Calculated properties

orthorhombic AlInGa₄As₆ (C222); GGA-PBE (remark: doubtful: the gap is so narrow that the bands may be inverted); mean electron mass: 0.02 m_e
Mo$_{2}$Se$_{3}$Te, 2D sheet; GLLB-SC; mean electron mass: 0.54 m_e
Sc$_{4}$InN$_{5}$ (#71); LDA; mean electron mass: 0.30 m_e
HfZrTi$_{6}$O$_{16}$ (#1); revTPSS; mean electron mass: 0.73 m_e
Sn$_{2}$SiGeO$_{8}$ (#1); PBE+D3; mean electron mass: 0.58 m_e
indium(III) bromide (#12); LDA; mean electron mass: 0.37 m_e
2H-WTe2 (P63/mmc), sheet, 4 layers; revPBE; mean electron mass: 0.45 m_e
rocksalt magnesium selenide; r²SCAN; mean electron mass: 0.30 m_e